{"compound": "RuCaAsF", "space_group": "P4/nmm, tetragonal", "method": "DFT-r2SCAN", "phonon cutoff energy [meV]": 40}
{"compound": "normal spinel Al2MgO4", "system": "negative charge carriers (e⁻)", "method": "PBEsol on HSE06 bands", "phonon cutoff energy [meV]": 106}
{"compound": "ZnPtRuHf", "space_group": "F-43m, cubic", "method": "DFT-r2SCAN", "phonon cutoff energy [meV]": 27}
{"compound": "NbPd4", "space_group": "I4/m", "method": "DFT-r2SCAN", "phonon cutoff energy [meV]": 26}
{"compound": "InAuPr", "space_group": "P-62m, hexagonal", "method": "DFT-r2SCAN", "phonon cutoff energy [meV]": 19}
{"compound": "Ni2Ta", "space_group": "I4/mmm, tetragonal", "method": "DFT-r2SCAN", "phonon cutoff energy [meV]": 34}
{"compound": "HfGeS", "space_group": "P4/nmm", "method": "PBEsol+SOC", "phonon cutoff energy [meV]": 39}
{"compound": "ZnNiSb", "space_group": "F-43m, cubic", "method": "PBEsol+SOC", "phonon cutoff energy [meV]": 28}
{"compound": "WV4Ta", "space_group": "F-43m, cubic", "method": "PBEsol+SOC", "phonon cutoff energy [meV]": 52}
{"compound": "Ni2CaSi", "space_group": "P63/mmc, hexagonal", "method": "DFT-r2SCAN", "phonon cutoff energy [meV]": 50}
{"compound": "InPdCa", "space_group": "Pnma, orthorhombic", "method": "DFT-r2SCAN", "phonon cutoff energy [meV]": 24}
{"compound": "Au2Sr", "space_group": "Imma, orthorhombic", "method": "DFT-r2SCAN", "phonon cutoff energy [meV]": 18}
{"compound": "Al11Zr4Ge", "space_group": "Pmmm, orthorhombic", "method": "DFT-r2SCAN", "phonon cutoff energy [meV]": 46}
{"compound": "Ga2NiHf6", "space_group": "P-62m, hexagonal", "method": "PBEsol+SOC", "phonon cutoff energy [meV]": 28}
{"compound": "rock-salt YSe", "space_group": "Fm-3m", "method": "DFT-r2SCAN", "phonon cutoff energy [meV]": 26}
{"compound": "fluorite CaF2", "system": "p-type carriers", "method": "PBEsol on HSE06 bands", "remark": "The power factor isn't converged with the carriers' mesh of wavevectors; At their thermal speed the carriers would travel less than 0.5 nm between collisions, so transport in bands, which the calculation assumes, doesn't hold", "phonon cutoff energy [meV]": 59}